{"formula": "calcium metatantalate", "sg": "#225", "xc": "r2SCAN meta-GGA", "Ta 5d PDOS per atom integrated over occupied states": 2.3, "occupied Ta 5d band center relative to the valence band maximum [eV]": -3.99, "O 2p PDOS per atom integrated over occupied states": 5.0, "occupied O 2p band center relative to the valence band maximum [eV]": -2.51}
{"formula": "AgHgIS", "sg": "#51", "xc": "r2SCAN+rVV10", "Ag 4d PDOS per atom integrated over occupied states": 9.9, "occupied Ag 4d band center relative to the valence band maximum [eV]": -2.76, "Hg 5d PDOS per atom integrated over occupied states": 9.9, "occupied Hg 5d band center relative to the valence band maximum [eV]": -6.49, "S 3p PDOS per atom integrated over occupied states": 4.8, "occupied S 3p band center relative to the valence band maximum [eV]": -2.95}
{"formula": "C₁₆H₁₂Mn₃N₂O₁₆", "sg": "#2", "xc": "r2SCAN+rVV10", "C 2p PDOS per atom integrated over occupied states": 2.2, "occupied C 2p band center relative to the valence band maximum [eV]": -6.48, "O 2p PDOS per atom integrated over occupied states": 4.8, "occupied O 2p band center relative to the valence band maximum [eV]": -4.93}
{"formula": "Ag₂Cr₃S₈Ta", "sg": "#17", "xc": "r2SCAN meta-GGA", "Ag 4d PDOS per atom integrated over occupied states": 9.7, "centre of gravity of the occupied Ag 4d states with respect to the Fermi energy [eV]": -3.74, "Cr 3d PDOS per atom integrated over occupied states": 4.7, "centre of gravity of the occupied Cr 3d states with respect to the Fermi energy [eV]": -2.31, "Ta 5d PDOS per atom integrated over occupied states": 3.5, "S 3p PDOS per atom integrated over occupied states": 4.7}
{"formula": "coccinite (mercuric iodide)", "xc": "r2SCAN+rVV10", "Hg 5d PDOS per atom integrated over occupied states": 10, "occupied Hg 5d band center relative to the valence band maximum [eV]": -6.30, "I 5p PDOS per atom integrated over occupied states": 5.4, "occupied I 5p band center relative to the valence band maximum [eV]": -1.66}
{"formula": "C10H14B2Cl4N2O4Pd", "sg": "P-1", "xc": "r2SCAN+rVV10", "N 2p PDOS per atom integrated over occupied states": 3.5, "occupied N 2p band center relative to the valence band maximum [eV]": -7.58, "H 1s PDOS per atom integrated over occupied states": 0.6, "occupied H 1s band center relative to the valence band maximum [eV]": -6.99, "Pd 4d PDOS per atom integrated over occupied states": 8.8, "occupied Pd 4d band center relative to the valence band maximum [eV]": -1.35}
{"formula": "Au₃In₂Sn", "sg": "#71", "xc": "r2SCAN meta-GGA", "Au 5d PDOS per atom integrated over occupied states": 9.6, "centre of gravity of the occupied Au 5d states with respect to the Fermi energy [eV]": -4.78, "In 5s PDOS per atom integrated over occupied states": 1.5, "centre of gravity of the occupied In 5s states with respect to the Fermi energy [eV]": -5.11, "In 5p PDOS per atom integrated over occupied states": 1.8, "centre of gravity of the occupied In 5p states with respect to the Fermi energy [eV]": -3.74}
{"formula": "HfOs₂ Laves phase", "xc": "r2SCAN meta-GGA", "Hf 5d PDOS per atom integrated over occupied states": 3.0, "centre of gravity of the occupied Hf 5d states with respect to the Fermi energy [eV]": -2.90, "Os 5d PDOS per atom integrated over occupied states": 6.9, "centre of gravity of the occupied Os 5d states with respect to the Fermi energy [eV]": -3.57}
{"formula": "Y2W2O7", "sg": "C2/m", "xc": "r2SCAN+U", "Y 4d PDOS per atom integrated over occupied states": 1.1, "occupied Y 4d band center relative to the valence band maximum [eV]": -5.01, "W 5d PDOS per atom integrated over occupied states": 3.6, "occupied W 5d band center relative to the valence band maximum [eV]": -4.04, "O 2p PDOS per atom integrated over occupied states": 5.0, "occupied O 2p band center relative to the valence band maximum [eV]": -4.62}
{"formula": "cerium nickel borocarbide", "sg": "#139", "xc": "r2SCAN meta-GGA", "Ce 5d PDOS per atom integrated over occupied states": 2.2, "centre of gravity of the occupied Ce 5d states with respect to the Fermi energy [eV]": -3.63, "Ce 4f PDOS per atom integrated over occupied states": 1.0, "centre of gravity of the occupied Ce 4f states with respect to the Fermi energy [eV]": -0.84, "Ni 3d PDOS per atom integrated over occupied states": 8.7, "centre of gravity of the occupied Ni 3d states with respect to the Fermi energy [eV]": -2.46}
{"formula": "F₅GeV", "sg": "#15", "xc": "r2SCAN+U", "Ge 4s PDOS per atom integrated over occupied states": 1.7, "occupied Ge 4s band center relative to the valence band maximum [eV]": -4.63, "Ge 4p PDOS per atom integrated over occupied states": 0.9, "occupied Ge 4p band center relative to the valence band maximum [eV]": -4.77, "V 3d PDOS per atom integrated over occupied states": 2.9, "occupied V 3d band center relative to the valence band maximum [eV]": -2.51}
{"formula": "CeCs₂Cu₂Se₄", "sg": "#12", "xc": "r2SCAN+rVV10", "Cs 5p PDOS per atom integrated over occupied states": 6.0, "occupied Cs 5p band center relative to the valence band maximum [eV]": -9.12, "Ce 5d PDOS per atom integrated over occupied states": 2.2, "Ce 4f PDOS per atom integrated over occupied states": 1.1, "occupied Ce 4f band center relative to the valence band maximum [eV]": -1.10, "Cu 3d PDOS per atom integrated over occupied states": 9.7}
{"formula": "GeIrLaP", "sg": "#129", "xc": "r2SCAN meta-GGA", "La 5d PDOS per atom integrated over occupied states": 2.0, "La 4f PDOS per atom integrated over occupied states": 0.2, "centre of gravity of the occupied La 4f states with respect to the Fermi energy [eV]": -1.86, "Ir 5d PDOS per atom integrated over occupied states": 8.1, "centre of gravity of the occupied Ir 5d states with respect to the Fermi energy [eV]": -3.20, "Ge 4s PDOS per atom integrated over occupied states": 1.3}
{"formula": "GdRbSe₂", "sg": "#166", "xc": "r2SCAN+rVV10", "Rb 4p PDOS per atom integrated over occupied states": 6.0, "occupied Rb 4p band center relative to the valence band maximum [eV]": -10.41, "Gd 5d PDOS per atom integrated over occupied states": 1.8, "Gd 4f PDOS per atom integrated over occupied states": 7.1, "occupied Gd 4f band center relative to the valence band maximum [eV]": -4.30, "Se 4p PDOS per atom integrated over occupied states": 4.9}
{"formula": "Ge₃PRu₄Y₂", "sg": "#99", "xc": "r2SCAN meta-GGA", "Y 4d PDOS per atom integrated over occupied states": 1.9, "centre of gravity of the occupied Y 4d states with respect to the Fermi energy [eV]": -2.74, "Ru 4d PDOS per atom integrated over occupied states": 7.5, "centre of gravity of the occupied Ru 4d states with respect to the Fermi energy [eV]": -2.49, "Ge 4s PDOS per atom integrated over occupied states": 1.3, "centre of gravity of the occupied Ge 4s states with respect to the Fermi energy [eV]": -9.44}
{"formula": "Al₃Gd₂Ge₄", "sg": "#64", "xc": "r2SCAN meta-GGA", "Ge 4s PDOS per atom integrated over occupied states": 1.3, "centre of gravity of the occupied Ge 4s states with respect to the Fermi energy [eV]": -8.90, "Ge 4p PDOS per atom integrated over occupied states": 2.9, "centre of gravity of the occupied Ge 4p states with respect to the Fermi energy [eV]": -3.48}